crystal & system & method & remark & result \\
\hline
Si(100)-(2×1), with one H on each dimer atom, carrying the product of Si-H* + Ru(tmm)(CO)3 → Si-Ru(CO)3(tmm·H)* & reaction Ru(CO)3(tmm·H)* + H2 → Ru(CO)2(tmm·H)(H2)* + CO, 1.18 nm² cell, gas at 10 Pa & transition-state theory on r2SCAN+rVV10 & not checked against measurements; from a constrained structure, not a true saddle; the precursor's own reaction is doubtful; with estimated vibrations & log₁₀ of the Arrhenius prefactor for the surface reaction starting from the adsorbed state, in s⁻¹, at 250 °C 10.2; log10 k_fwd (k_fwd in s⁻¹, adsorbed reactant) at 250 °C -3.3 \\
bare Ru(10-10) & reaction [C6H5N]H* + MoO2Cl2 → [C6H5N]MoOCl2(OH)* at a full inhibitor layer of aniline (bound by aniline → C6H6N* + ½ H2; 3.3 per nm²), 0.92 nm² cell, gas at 10 Pa & transition-state theory on r2SCAN+rVV10 & not checked against measurements; an unconfirmed saddle; its electronic state is in doubt; r2SCAN+rVV10's magnetism here may be an artefact; with estimated vibrations & log₁₀ of the Arrhenius prefactor for the surface reaction starting from the adsorbed state, in s⁻¹, at 400 °C 13.2; log10 k_fwd (k_fwd in s⁻¹, adsorbed reactant) at 400 °C 5.8 \\
distorted bare cubic TaN(100) surface & reaction HfCl4 → HfCl3* + Cl* at a full inhibitor layer of acetic acid (bound by AcOH → C2H3O2* + ½ H2; 5.2 per nm²), 1.54 nm² cell, gas at 10 Pa & transition-state theory on r2SCAN+rVV10 & not checked against measurements; its electronic state is in doubt; the ideal slab's distortion is peculiar to this cell; with estimated vibrations & log₁₀ of the Arrhenius prefactor for the surface reaction starting from the adsorbed state, in s⁻¹, at 250 °C 11.6; log10 k_fwd (k_fwd in s⁻¹, adsorbed reactant) at 250 °C -4.2 \\
methylated amorphous SiO2 (a model of SiOCH), with 2.8 Si-CH3 and 1.4 OH per nm², carrying the product of O-H* + Mo(PhEt)2 → O-Mo(PhEt)(PhEt·H)* & reaction Mo(PhEt)(PhEt·H)* + H2 → Mo(PhEt·H)(H2)* + PhEt (with the co-reactant's H-H bond parted), 1.45 nm² cell, gas at 10 Pa & transition-state theory on r2SCAN+rVV10 & not checked against measurements; a lower path may exist; an approximate top, which may be no true saddle; its electronic state is in doubt; one patch of a glass that a learned potential made; the precursor's own reaction is doubtful; the slab may have a lower form; with estimated vibrations & log₁₀ of the Arrhenius prefactor for the surface reaction starting from the adsorbed state, in s⁻¹, at 250 °C 10.8; log10 k_fwd (k_fwd in s⁻¹, adsorbed reactant) at 250 °C -0.7 \\
clean (110) facet of Mo & reaction Mo(cht)(CO)3 → Mo(cht)(CO)2* + CO* (Mo(cht)(CO)3 = tricarbonyl(cycloheptatriene)molybdenum) at a full inhibitor layer of bis(dimethylamino)dimethylsilane (bound by SiMe2(NMe2)2 → SiC6H17N2* + ½ H2; 2.0 per nm²), 1.54 nm² cell, gas at 10 Pa & transition-state theory on r2SCAN+rVV10 & not checked against measurements; from a constrained structure, not a true saddle; the inhibitors move aside, over an unknown barrier; the rate leaves out the wait in a deeper state, so may be far too fast; the top may be a constrained point on the way into the layer; with estimated vibrations & log₁₀ of the Arrhenius prefactor for the surface reaction starting from the adsorbed state, in s⁻¹, at 250 °C 10.1 \\
OH-covered wurtzite CoO(0001) (5.7 bridging OH/nm²) as a model for the native oxide on Co & reaction O-H* + Mo(PhEt)2 → O-Mo(PhEt)(PhEt·H)* (Mo(PhEt)2 = bis(ethylbenzene)molybdenum), 1.40 nm² cell, gas at 10 Pa & transition-state theory on r2SCAN+rVV10 & this method missed its lab check on sticking probabilities; a lower path may exist; with estimated vibrations & log₁₀ of the Arrhenius prefactor for the surface reaction starting from the adsorbed state, in s⁻¹, at 250 °C 13.2; log10 k_fwd (k_fwd in s⁻¹, adsorbed reactant) at 250 °C -2.4 \\
bare Cu(111) & reaction Al(iBu)3 → Al(iBu)2* + iBu* (Al(iBu)3 = triisobutylaluminium), 1.48 nm² cell, gas at 10 Pa & transition-state theory on r2SCAN+rVV10 & this method missed its lab check on sticking probabilities & log₁₀ of the Arrhenius prefactor for the surface reaction starting from the adsorbed state, in s⁻¹, at 250 °C 12.3; log10 k_fwd (k_fwd in s⁻¹, adsorbed reactant) at 250 °C 10.4 \\
Mo native oxide, modeled as a-MoO3 with 4.1 OH/nm² & reaction [C2H3O2]* + MoCl5 → Cl* + [C2H3O2]MoCl4* at a full inhibitor layer of acetic acid (bound by AcOH + OH* → C2H3O2* + H2O; 4.1 per nm²), 1.46 nm² cell, gas at 10 Pa & transition-state theory on r2SCAN+rVV10 & not checked against measurements; a structure isn't fully relaxed; from a constrained structure, not a true saddle; one patch of a glass that a learned potential made; the reference layer relaxed to a lower form; with estimated vibrations & log₁₀ of the Arrhenius prefactor for the surface reaction starting from the adsorbed state, in s⁻¹, at 400 °C 13.2; log10 k_fwd (k_fwd in s⁻¹, adsorbed reactant) at 400 °C 4.5 \\
TiN(111) with a full O overlayer on the next-layer N sites, a third of it H-terminated, carrying O-MoOF3* from MoOF4 + O-H* → O-MoOF3* + HF & reaction MoOF3* + H2 → MoHF3(OH)*, 0.93 nm² cell, gas at 10 Pa & transition-state theory on r2SCAN+rVV10 & not checked against measurements; with estimated vibrations & log₁₀ of the Arrhenius prefactor for the surface reaction starting from the adsorbed state, in s⁻¹, at 250 °C 9.7; log10 k_fwd (k_fwd in s⁻¹, adsorbed reactant) at 250 °C -5.8 \\
H/Si0.5Ge0.5(100)-(2×1) (two H per dimer, one on each atom) & reaction Ge-H* + RuO4 → Ge-(RuO4·H)*, 1.22 nm² cell, gas at 10 Pa & transition-state theory on r2SCAN+rVV10 & this method missed its lab check on sticking probabilities; a lower, reacted state exists; one random arrangement of the alloy; with estimated vibrations & log₁₀ of the Arrhenius prefactor for the surface reaction starting from the adsorbed state, in s⁻¹, at 250 °C 12.2; log10 k_fwd (k_fwd in s⁻¹, adsorbed reactant) at 250 °C 11.6 \\
clean (0001) facet of Co & reaction [C4H9S]* + HfCl4 → Cl* + [C4H9S]HfCl3 at a full inhibitor layer of butanethiol (bound by BuSH → C4H9S* + ½ H2; 6.1 per nm²), less one molecule per cell,, 1.47 nm² cell, gas at 10 Pa & transition-state theory on r2SCAN+rVV10 & not checked against measurements; from a constrained structure, not a true saddle; the products lie above the transition state; the top may be a constrained point on the way into the layer; with estimated vibrations & log₁₀ of the Arrhenius prefactor for the surface reaction starting from the adsorbed state, in s⁻¹, at 250 °C 12.4; log10 k_fwd (k_fwd in s⁻¹, adsorbed reactant) at 250 °C 7.8 \\
β-Si3N4(0001) with 6.0 OH and 6.0 NH per nm², carrying the product of O-H* + Ru(cymene)(chd) → O-Ru(cymene)(chd·H)* & reaction Ru(cymene)(chd·H)* + H2 → Ru(chd·H)(H2)* + cymene, 1.50 nm² cell, gas at 10 Pa & transition-state theory on r2SCAN+rVV10 & not checked against measurements; a lower path may exist; from a constrained structure, not a true saddle; the slab has a lower form; with estimated vibrations & log₁₀ of the Arrhenius prefactor for the surface reaction starting from the adsorbed state, in s⁻¹, at 250 °C 13.2; log10 k_fwd (k_fwd in s⁻¹, adsorbed reactant) at 250 °C -1.3 \\
a-HfO2 with a surface OH coverage of 6.7 per nm² & reaction [C5H7O2]* + Hf(NO3)4 → NO3* + [C5H7O2]Hf(NO3)3* at a full inhibitor layer of acetylacetone (enol) (bound by Hacac + OH* → C5H7O2* + H2O; 3.3 per nm²), 1.19 nm² cell, gas at 10 Pa & transition-state theory on r2SCAN+rVV10 & not checked against measurements; from a constrained structure, not a true saddle; one patch of a glass that a learned potential made; the constraint may raise the top; with estimated vibrations & log₁₀ of the Arrhenius prefactor for the surface reaction starting from the adsorbed state, in s⁻¹, at 250 °C 10.3 \\
bare W(110) & reaction [C8H17S]* + HfCp(NMe2)3 → NMe2* + [C8H17S]Hf(C5H5)(NMe2)2 (HfCp(NMe2)3 = (cyclopentadienyl)tris(dimethylamido)hafnium) at a full inhibitor layer of 1-octanethiol (bound by OctSH → C8H17S* + ½ H2; 6.1 per nm²), less one molecule per cell,, 1.48 nm² cell, gas at 10 Pa & transition-state theory on r2SCAN+rVV10 & not checked against measurements; an inhibitor lifts off the surface, over an unknown barrier; from a constrained structure, not a true saddle; with estimated vibrations & log₁₀ of the Arrhenius prefactor for the surface reaction starting from the adsorbed state, in s⁻¹, at 250 °C 8.2; log10 k_fwd (k_fwd in s⁻¹, adsorbed reactant) at 250 °C -53.3 \\
amorphous RuO2 film on Ru(0001) bearing 3.8 OH/nm² (model of the native oxide on Ru) & reaction Ru(EtCp)2 → C14H17Ru* + H* (by C-H scission, on the surface's metal atoms; Ru(EtCp)2 = bis(ethylcyclopentadienyl)ruthenium) at a full inhibitor layer of aniline (bound by aniline + OH* → C6H6N* + H2O; 3.8 per nm²), 1.57 nm² cell, gas at 10 Pa & transition-state theory on r2SCAN+rVV10 & not checked against measurements; from a constrained structure, not a true saddle; one patch of a glass that a learned potential made; other bonds change too; with estimated vibrations & log₁₀ of the Arrhenius prefactor for the surface reaction starting from the adsorbed state, in s⁻¹, at 250 °C 13.5 \\
hexagonal-phase La2O3(0001) hydroxylated to 10.0 OH groups/nm² & reaction O-H* + RuO4 → O-RuO3(OH)*, 1.20 nm² cell, gas at 10 Pa & transition-state theory on r2SCAN+rVV10 & this method missed its lab check on sticking probabilities; an electron probably moves on adsorption; its electronic state is in doubt; the slab has a lower form; the surface has many forms, and lower ones may exist; with estimated vibrations & log₁₀ of the Arrhenius prefactor for the surface reaction starting from the adsorbed state, in s⁻¹, at 250 °C 11.7; log10 k_fwd (k_fwd in s⁻¹, adsorbed reactant) at 250 °C 7.4 \\
Ge(100)-(2×1), with one H on each dimer atom & reaction PH2(tBu) → PH2* + tBu* (PH2(tBu) = (tert-butyl)phosphine), 1.28 nm² cell, gas at 10 Pa & transition-state theory on r2SCAN+rVV10 & this method missed its lab check on sticking probabilities; a higher saddle may lie on the way; a lower path may exist; with estimated vibrations & log₁₀ of the Arrhenius prefactor for the surface reaction starting from the adsorbed state, in s⁻¹, at 250 °C 11.9; log10 k_fwd (k_fwd in s⁻¹, adsorbed reactant) at 250 °C -18.9 \\
amorphous WO3 with 4.1 OH per nm² (a model of tungsten's native oxide), carrying the product of Mo(C6H6)2 → Mo(C6H6)* + C6H6 & reaction Mo(C6H6)* + H2 → MoH(C6H6)* + H* (with that H on an atom that held the fragment), 1.46 nm² cell, gas at 10 Pa & transition-state theory on r2SCAN+rVV10 & not checked against measurements; a higher saddle may lie on the way; a lower path may exist; a spin crossing wasn't calculated; its electronic state is in doubt; one patch of a glass that a learned potential made; the precursor's own reaction is doubtful; with estimated vibrations & log₁₀ of the Arrhenius prefactor for the surface reaction starting from the adsorbed state, in s⁻¹, at 250 °C 13.2; log10 k_fwd (k_fwd in s⁻¹, adsorbed reactant) at 250 °C 3.4 \\
hydroxyl-covered wurtzite ZnO(0001) (bridging OH coverage 5.6 nm⁻²) & reaction [C6H5N]H* + Hf(NMe2)4 → [C6H5N]Hf(NMe2)3* + HNMe2 (Hf(NMe2)4 = tetrakis(dimethylamido)hafnium) at a full inhibitor layer of aniline (bound by aniline + OH* → C6H6N* + H2O; 4.9 per nm²), 1.44 nm² cell, gas at 10 Pa & transition-state theory on r2SCAN+rVV10 & not checked against measurements; from a constrained structure, not a true saddle; the polar slab has an unscreened field; with estimated vibrations & log₁₀ of the Arrhenius prefactor for the surface reaction starting from the adsorbed state, in s⁻¹, at 250 °C 7.7; log10 k_fwd (k_fwd in s⁻¹, adsorbed reactant) at 250 °C -63.6 \\
clean (111) facet of Rh & reaction Hf(NMe2)4 → Hf(NMe2)3* + NMe2* (Hf(NMe2)4 = tetrakis(dimethylamido)hafnium) at a full inhibitor layer of butanethiol (bound by BuSH → C4H9S* + ½ H2; 7.0 per nm²), less one molecule per cell,, 0.99 nm² cell, gas at 10 Pa & transition-state theory on r2SCAN+rVV10 & not checked against measurements; a surface atom is drawn up, over an unknown barrier; from a constrained structure, not a true saddle; r2SCAN+rVV10's magnetism here may be an artefact; the reference layer relaxed to a lower form; with estimated vibrations & log₁₀ of the Arrhenius prefactor for the surface reaction starting from the adsorbed state, in s⁻¹, at 250 °C 8.5; log10 k_fwd (k_fwd in s⁻¹, adsorbed reactant) at 250 °C -47.7 \\
bare NiAl(110) & reaction Ru(tmm)(CO)3 → Ru(CO)3* + tmm* (Ru(tmm)(CO)3 = tricarbonyl(trimethylenemethane)ruthenium), 0.92 nm² cell, gas at 10 Pa & transition-state theory on r2SCAN+rVV10 & this method missed its lab check on sticking probabilities; a higher saddle may lie on the way; the adsorbed molecule has a nearly broken bond; the saddle covers only part of the step; the saddle may be that of another motion & log₁₀ of the Arrhenius prefactor for the surface reaction starting from the adsorbed state, in s⁻¹, at 250 °C 15.0; log10 k_fwd (k_fwd in s⁻¹, adsorbed reactant) at 250 °C 7.9 \\
H/4H-SiC(0001) (one H on every first-layer Si) & reaction Si-H* + MoF6 → Si-MoF5* + HF, 0.98 nm² cell, gas at 10 Pa & transition-state theory on r2SCAN+rVV10 & this method missed its lab check on sticking probabilities; an electron probably moves on adsorption; its electronic state is in doubt; on the hexagonally stacked one of this polytype's two terraces; with estimated vibrations & log₁₀ of the Arrhenius prefactor for the surface reaction starting from the adsorbed state, in s⁻¹, at 250 °C 11.2; log10 k_fwd (k_fwd in s⁻¹, adsorbed reactant) at 250 °C -12.0 \\